Calculated properties

Crystal & Case & Functional & Remark & Result \\
\hline
diamond-cubic Ge & complex of substitutional In and substitutional P, defect charge 0, lattice constants taken from experiment & r2SCAN meta-GGA & - & avg. Bader charge (3 Ge sites, 3.0 Å from defect center) 0.17 e; avg. Bader charge (3 Ge sites, 3.2 Å from defect center) -0.13 e; avg. Bader charge (5 Ge sites, 4.1 Å from defect center) 0.00 e; avg. Bader charge (3 Ge sites, 5.0 Å from defect center) 0.00 e \\
clean Si0.5Ge0.5(100)-p(2×2) with buckled dimers & surface Ge atom (bonded to 2 Si and Ge, and to Al of the adsorbate; 0.3 Å below the adsorbate-free surface's top heavy atom) beside intact adsorbed AlMe2Cl, surface coverage 0.82 nm⁻² & r2SCAN on r2SCAN+rVV10 geometries & one random arrangement of the alloy; at best metastable, as a reacted form is lower & ground-state Bader charge of Ge -0.53 e; QTAIM charge of Ge in the presence of the core hole, including the hole's charge -0.93 e \\